Computed values

Zn3Ga2Al3 (Cmcm) was studied in r2SCAN, where its absorptive part of the interband relative permittivity at 0.5 eV equals 206, its absorptive part of the interband relative permittivity at 0.75 eV equals 121, its absorptive part of the interband relative permittivity at 1 eV equals 64, its absorptive part of the interband relative permittivity at 1.25 eV equals 44, its absorptive part of the interband relative permittivity at 1.5 eV equals 34 and its absorptive part of the interband relative permittivity at 2 eV equals 36. Within r2SCAN, CaPt3Al5 intermetallic (Cmcm, orthorhombic) is found to have an absorptive part of the interband relative permittivity at 0.5 eV of 71, an absorptive part of the interband relative permittivity at 0.75 eV of 48, an absorptive part of the interband relative permittivity at 1 eV of 31, an absorptive part of the interband relative permittivity at 1.25 eV of 29, an absorptive part of the interband relative permittivity at 1.5 eV of 25 and an absorptive part of the interband relative permittivity at 2 eV of 12.